ordered W0.5Mo0.5O3 (R3m, #160); r2SCAN meta-GGA; atomic volume 14.1 Å^3/atom